First-principles data

Crystal  Symmetry  Functional  Result
AlC4Ta6  Cmcm  r2SCAN  phonon-limited resistivity at 300 K along the best direction in r2SCAN 69.37 μΩ cm
Ca2FeNbO6  P21/c  HSE06  computed least direct gap 3.59 eV; computed band gap with spin-orbit coupling 3.52 eV